DFT results

## MgZnO2 [Pmn21]
PBEsol results
volume: 12.3 Å³/atom

## PbSrBa2Se4 [No. 10], +2.25% biaxial strain in the (001) plane
r²SCAN results
lowest optical phonon at the zone centre (negative if imaginary): 18.40 cm⁻¹
mean electronic relative permittivity: 5.955
long-wavelength refractive index (mean over directions): 2.440

## Mn3HgS2Te2 [No. 160]
PET-OMat-S (machine-learned potential) results
remark: not the ground state
energy of formation: -0.26 eV/atom

## BaCuZn2Ga [Imm2]
PBEsol results
bulk modulus: 55 GPa

## Zr3S2Se4 [No. 164]
LDA results
remark: doubtful: it includes the strain energy of another functional's geometry
energy of formation: -1.44 eV/atom

## TaBa2RbO5 [No. 71], +1.6% biaxial strain in the (010) plane, other dimensions held
PBEsol results
energy relative to the unstrained cell: 6.580 meV/atom
mean in-plane stress, positive in tension: 3.623 GPa

## Ir7Ta [No. 225]
rSCAN results
volume: 14.6 Å³/atom

## MoZrGe4 [No. 65]
HSE06 results
theoretical band gap: 0.00 eV